Calculated properties

When TiRuIrAl (space group P4mm) (+3% uniaxial strain along [001]) is calculated with HSE03, the computed band gap is 0.0 eV.
When Ga2InN3 (space group P-3m1) (-2% uniaxial strain along [11-20]) is calculated with SCAN, the computed band gap is 0.7 eV.
When Li2AuAsSe4 (space group P-42m) is calculated with GGA-PBEsol, the computed band gap is 0.0 eV.
We ran GGA-PBE on PbIn (space group R-3m) and found that its computed band gap is 0.0 eV. In experiments on PbIn (phase not stated), the band gap is 0 eV (a metal, no gap).
When Pd3Co2Au4Sb3 (space group P3m1) is calculated with r²SCAN, the computed band gap is 0.0 eV.
We ran LDA (VWN) on AlN (space group Fm-3m) and found that its computed band gap is 4.4 eV. As measured, AlN (wurtzite, P63mc) has a band gap of 6.3 eV (298 K).
We ran GLLB-SC on CdK4P2 (space group R-3m) (+1% strain applied along the [0001] axis) and found that its computed band gap is 3.0 eV.
When a free-standing 2D crystal of Sb2S3 (biaxially strained in plane by +0.8%) is calculated with HSE06@PBE, the computed band gap is 1.9 eV.
We ran HSE on Ga3Al3Sb3Bi2As (space group Cm) (1.5 GPa) and found that its computed band gap is 0.8 eV.
When hexagonal Ge2Bi2Te5 (-1.5% (0001) biaxial strain) is calculated with HSE06@PBE, the computed band gap is 0.9 eV.
We ran GGA-PBE on Ge5As3 (space group Pm-3m) and found that its computed band gap is 0.0 eV.
When CdPbSe2 (space group Cm) is calculated with HSE, the computed band gap is 1.1 eV.
When ordered Hf0.25Ti0.75Si (space group Pm) (+0.75% (001) biaxial strain) is calculated with GGA-PBE, the computed band gap is 0.0 eV.
We ran LDA on ordered Sn0.5Ge2.5V2 (space group I-4) and found that its computed band gap is 0.0 eV.
We ran GW (G0W0 from LDA) on K3Cl2I (space group P-6m2) (8 GPa) and found that its computed band gap is 5.4 eV.
When CuPt-ordered Al0.5Ga0.5As (space group R3m) is calculated with GGA-PBEsol, the computed band gap is 0.8 eV.
We ran r2SCAN+D3(BJ) on ReSnS2Se2 (space group P3m1) (-3% biaxial (0001) strain at constant perpendicular cell length) and found that its computed band gap is 0.0 eV.
When TiHfSrBaO6 (space group Pmmm) is calculated with AM05+U, the computed band gap is 2.6 eV.
We ran GGA-PBEsol on InBSb2 (space group R3m) (2 GPa) and found that its computed band gap is 0.0 eV.
We ran LDA on Bi4AsO4Br (space group C2/m) (1 GPa) and found that its computed band gap is 0.0 eV.
When a free-standing 2D crystal of PtSnS4 is calculated with HSE06@PBE, the computed band gap is 2.1 eV.
We ran BLYP on AlGa3In2N6 (space group Cm) (+1.5% (100) biaxial strain) and found that its computed band gap is 0.8 eV.
We ran HSE on TiZrPb2O6 (space group P4/mmm) (optimized at 5 GPa starting from Cmmm) and found that its computed band gap is 3.4 eV.
We ran r²SCAN on ZrHfGe2O8 (space group I-4) (-3% (001) biaxial strain) and found that its computed band gap is 5.0 eV.
We ran BLYP on HfGeZrTiO8 (space group I-4) (+2.4% (001) biaxial strain) and found that its computed band gap is 3.1 eV.
When ilmenite-type SnCdO3 (-0.5% (0001) biaxial strain) is calculated with PBEsol+D3, the computed band gap is 0.9 eV. In experiments on unstrained SnCdO3 (ilmenite, R-3), the band gap is 3.07 eV.
When ReMo2HfS8 (space group P3m1) (-3% strain applied along the [0001] axis) is calculated with LDA, the computed band gap is 0.0 eV.
We ran GFN1-xTB (tight binding) on W3NbSe8 (space group P-6m2) (+2% (0001) biaxial strain) and found that its computed band gap is 0.0 eV.
When CdS (space group P6_3mc) (+1.5% (10-10) biaxial strain) is calculated with GLLB-SC, the computed band gap is 2.2 eV. Experimentally, unstrained CdS (phase not stated) has a band gap of 2.42 eV (direct, bulk).
We ran PBE0 on ordered Si0.5Ge0.25Sn0.25 (space group Pmm2) (remark: doubtful: the step to a band edge, which was taken from another method's bands, may not hold here) and found that its computed band gap is 1.2 eV.
When InMo4Se8 (space group F-43m) is calculated with GGA-PBEsol, the computed band gap is 0.0 eV.
When Si5CGe4 (space group R3m) (-2% strain applied along the [0001] axis) is calculated with MS2, the computed band gap is 0.0 eV.